When SrLa2Pd4As4 (space group Pmmm) is calculated with DFT-r2SCAN, the unscreened Drude plasma energy is 2.28 eV, the lowest bare plasma energy over all polarisations is 2.09 eV, the energy of the lowest plasmon mode is 13.73 eV, the solar absorptance α_s (opaque) is 54 %, the daylight transmittance of a 10 nm film is 35 % and the spectral width of the hyperbolic regime is 0.00 eV.
When Ba₂BiSbO₆ (space group Pn3̄) is calculated with DFT-r2SCAN, the convex hull distance ΔE_hull is 6 meV/atom, the cohesive energy is 4.83 eV atom⁻¹, the theoretical density is 7.39 g/cc and the energy of formation including the spin-orbit interaction is -2.173 eV atom⁻¹.
When Ti₃NiIr₂Al₃ (space group P6̄2m) is calculated with DFT-r2SCAN, the density of states at the Fermi level with spin-orbit coupling is 0.20 per eV per atom and the SOC-corrected cohesive energy is 5.53 eV atom⁻¹.
We ran DFT-r2SCAN on Fe₅Pt₄Au (space group P4/mmm) and found that its perceptual lightness L* is 81, its CIE a* is -2, its b* value is 2 and its CIELAB chroma is 3.
When MgRuAs (space group P6̄2m) is calculated with DFT-r2SCAN, the C11 is 250 GPa, the C12 is 96.7 GPa, the C13 is 110 GPa, the C33 is 172 GPa and the C44 is 59.9 GPa.
We ran DFT-r2SCAN on ScFePd6 (space group Fm-3m) and found that its E_f is -0.49 eV atom⁻¹.
When Ti₂O (space group Pnnm) is calculated with DFT-HSE06, the calculated VBM–CBM gap is 0.00 eV.
When KTlCr₂O₈ (space group P3̄) is calculated with DFT-r2SCAN, the Cr 3d electron count per atom (filled states) is 3.9, the DOS-weighted average of E − E_VBM over occupied Cr 3d states is -3.36 eV, the O 2p electron count per atom (filled states) is 4.7 and the DOS-weighted average of E − E_VBM over occupied O 2p states is -1.84 eV.
When Ho₅Bi₃ (space group Pnma) is calculated with r2SCAN+rVV10, the Ho 5d electron count per atom (filled states) is 2.2, the occupied Ho 5d band centre relative to E_F is -1.92 eV, the Bi 6s electron count per atom (filled states) is 1.6, the occupied Bi 6s band centre relative to E_F is -11.52 eV, the Bi 6p electron count per atom (filled states) is 3.7 and the occupied Bi 6p band centre relative to E_F is -3.14 eV.
When BaSe₂ (space group C2/m) is calculated with r2SCAN+rVV10, the average Bader charge of Ba is 1.46 e and the average Bader charge of Se is -0.73 e.
When Y₃Ga₅TiO₁₄ (space group P321) is calculated with DFT-r2SCAN, the bulk-to-shear modulus ratio is 3.84, the longitudinal sound velocity v_L is 6.27 km s⁻¹, the speed of sound (transverse waves) is 2.76 km s⁻¹, the average sound velocity is 3.11 km s⁻¹, the Debye temperature T_D is 405 K and the minimum phonon thermal conductivity is 1.3 W m-1 K-1.
We ran r2SCAN+rVV10 on Fr₄Br₃Cl (space group Pm3̄m) and found that its V_zz(Br) is 0.018 ×10²¹ V/m², its Br quadrupolar asymmetry parameter η_Q is 0.00, its magnitude of the Br quadrupole coupling constant is 0.132 MHz, its highest nuclear quadrupole resonance frequency of bromine is 0.066 MHz and its V_zz(Cl) is 0.00 ×10²¹ V/m².
When C₆H₄Ag₂N₄ (space group P2₁/c) is calculated with r2SCAN+rVV10, the closest C–H contact distance is 1.08 Å, the closest C–N contact distance is 1.34 Å, the distance between nearest carbon atoms is 1.40 Å and the closest Ag–N contact distance is 2.07 Å.
When Nb₆Mn₅Fe (space group Immm) is calculated with DFT-r2SCAN, the K_0 is 223 GPa.
We ran DFT-r2SCAN on MgNiPdGa (space group F4̄3m) and found that its position of the reflectivity dip is 390 nm and its reflectance at the dip is 35 %.
When SrCaSn₄ (space group F4̄3m) is calculated with DFT-r2SCAN, the strontium 4d density of states at the Fermi energy per eV per strontium atom is 0.14, the calcium 3d density of states at the Fermi energy per eV per calcium atom is 0.12, the tin 5s density of states at the Fermi energy per eV per tin atom is 0.075 and the tin 5p density of states at the Fermi energy per eV per tin atom is 0.22.
When GdFe2AsN (space group Cmcm) is calculated with DFT-r2SCAN, the V_zz(As) is 0.98 ×10²¹ V/m², the As quadrupolar asymmetry parameter η_Q is 0.97, the magnitude of the As quadrupole coupling constant is 7.34 MHz, the highest nuclear quadrupole resonance frequency of arsenic is 4.21 MHz, the V_zz(N) is 0.76 ×10²¹ V/m² and the N quadrupolar asymmetry parameter η_Q is 0.39.
When Ag₆InF₁₂ (space group R3̄) is calculated with DFT-r2SCAN, the G is 13.9 GPa, the modulus of elasticity in tension is 39.0 GPa, the negative ratio of transverse to axial strain is 0.40, the theoretical density is 5.83 g/cc, the bulk modulus B is 65.2 GPa and the Ranganathan–Ostoja-Starzewski anisotropy index is 0.20.
We ran r2SCAN+rVV10 on BaCoSb₂ (space group Cmcm) and found that its theoretical density is 7.02 g/cc.
When Cr2MnRu (space group P4mm) is calculated with DFT-r2SCAN, the mean Bader basin volume V_Bader of Cr is 12.2 Å^3, the mean Bader basin volume V_Bader of Mn is 11.8 Å^3 and the mean Bader basin volume V_Bader of Ru is 17.6 Å^3.
When BaBe(PO₄)F (space group Cc) is calculated with DFT-r2SCAN, the C46 is -3.1 GPa.
We ran DFT-r2SCAN on Sc₄Pt (space group I4/m) and found that its magnetic moment per atom is 0.00 μB/atom.
When RbCuSe4 (space group P212121) is calculated with r2SCAN+rVV10, the convex hull distance ΔE_hull is 0.0 meV/atom, the cohesive energy is 3.12 eV atom⁻¹ and the theoretical density is 4.85 g/cc.
We ran DFT-r2SCAN on UN (space group R3̄m) and found that its average Bader charge of U is 1.75 e and its average Bader charge of N is -1.75 e.
We ran DFT-r2SCAN on Ti₂Pd₄Au₃ (space group C2/m) and found that its Ti 3d electron count per atom (filled states) is 2.7, its occupied Ti 3d band centre relative to E_F is -2.24 eV, its Pd 4d electron count per atom (filled states) is 9.3, its occupied Pd 4d band centre relative to E_F is -3.05 eV, its Au 5d electron count per atom (filled states) is 9.6 and its occupied Au 5d band centre relative to E_F is -4.90 eV.
We ran DFT-r2SCAN on Sc₃Rh₂Ag (space group P4/mmm) and found that its interband ε_2 at 0.5 eV is 65, its interband ε_2 at 0.75 eV is 33, its interband ε_2 at 1 eV is 28, its interband ε_2 at 1.25 eV is 20, its interband ε_2 at 1.5 eV is 13 and its interband ε_2 at 2 eV is 8.2.
When SnSiTe3 (space group C2/m) is calculated with r2SCAN+rVV10, the closest Si–Te contact distance is 2.51 Å and the closest Sn–Te contact distance is 2.90 Å.
We ran DFT-r2SCAN on ZrVMo₁₄ (space group Cmmm) and found that its R(450 nm) is 59 %, its R(550 nm) is 60 %, its R(633 nm) is 61 % and its R(650 nm) is 62 %.
When LaAu₄Cd₂ (space group I4/mmm) is calculated with DFT-r2SCAN, the ρλ along the worst axis is 15.5 ×10⁻¹⁶ Ω m².
When Ti₄CrPd₃ (space group P4/mmm) is calculated with DFT-r2SCAN, the interband ε_2 at 3 eV is 16 and the interband ε_2 at 5 eV is 10.
When Co₄NiGa₅ (space group P4/mmm) is calculated with DFT-r2SCAN, the logarithmic volume derivative of the magnetic moment is 2.28 and the bulk modulus B is 179 GPa.
We ran r2SCAN+rVV10 on C₄H₄CuIN₂S (space group P1̄) and found that its hole effective mass at 7° from the a axis is 5.9 mₑ, its m_h* at 16° from [011̄] is 10 mₑ and its m_h* at 21° from [11̄1̄] is 28 mₑ.